- MoPt2Se4STe (space group Cm, no. 8): r²SCAN average distance from the Mo site to its 8 nearest neighbors 2.735 Å
- TaMoW4 (space group C2/m, no. 12): r²SCAN average distance from the Mo site to its 8 nearest neighbors 2.760 Å
- MoPtSe3Te (space group Cm, no. 8): r2SCAN+D3(BJ) average distance from the Mo site to its 8 nearest neighbors 2.712 Å
- MoV2Te4 (space group C2/m, no. 12): GGA-PBEsol (remark: doubtful) average distance from the Mo site to its 8 nearest neighbors 2.749 Å